Computed values

Q: What does DFT-r2SCAN give for neutral Ni_Ag in intermetallic NiAgIn₄ in P4/mmm, tetragonal (24-atom cell)?
A: The density of states within about 0.4 eV of the Fermi energy is 0.411 states/eV per atom.

Q: What does WC give for ruthenium oxide (Ru₂O₅) in C2/m, monoclinic?
A: The formation enthalpy is -1.0 eV per atom.

Q: What does DFT-r2SCAN give for intermetallic Fe₆Pt₂PdNi in P4mm, tetragonal?
A: The density of states within about 0.4 eV of the Fermi energy is 0.651 states/eV per atom, the spin polarization ratio near the Fermi energy is -60.09 % and the largest single-site spin moment (m_max) is 3.301 μB.

Task: estimate the PET-OMat-S (machine-learned potential) result for an Y₃Sb₂Te(101̄0) slab in P3̄m1, trigonal (11.2 Å film).
Answer: surface formation energy 1.2 J m⁻²

Q: What does DFT-PBEsol give for a neutral Ru vacancy in LaRuIn5 in P4/mmm (28-atom cell, from the pure elements)?
A: The formation energy E_f is 0.7 eV.

Task: estimate the r2SCAN+D4 result for Cl_S (next to 3 Cd and 1 Mg) in CdMgSSe in Pm, monoclinic (1 in 8).
Answer: substitutional energy 1.1 eV

Q: What does rev-vdW-DF2 give for the (100) facet of platinum tin antimonide (Pt₇SnSb₂) in I4/mmm, tetragonal (5.9 Å film) (remark: doubtful: it includes the strain energy of another functional's geometry)?
A: The surface formation energy is 1.3 J m⁻².

Q: What does DFT-HSE06 give for YW4Cu3O12 in Im-3?
A: The volume per atom is 11 Å³/atom.

Task: estimate the SOGGA11 result for Zn₃Hg₂S₄Se in I4̄m2, tetragonal.
Answer: theoretical largest E_g near the Fermi energy 1.523 eV and theoretical energy gap between occupied and unoccupied states 1.523 eV

Q: What does rMS-RPBEl give for a (100) slab of tantalum gallium carbide (Ta₄Ga₂C) (about 7 Å thick (on the ordered crystal's own axes), with Nb for the outermost Ta)?
A: The density of states within about 0.2 eV of the Fermi energy is 0.688 states/eV per atom.

Q: What does r2SCAN+rVV10 give for neutral Ptᵢ in intermetallic Mg₃Pt₃Al₂ in P6₃/mcm, hexagonal (32-atom cell)?
A: The density of states within about 0.4 eV of the Fermi energy is 0.332 states/eV per atom.

Q: What does DFT-r2SCAN give for neutral Mg_Ca (site 2 of 3) in intermetallic Ca₅Mg in P6̄m2, hexagonal (24-atom cell, Mg-rich)?
A: The formation energy E_f is -0.1 eV.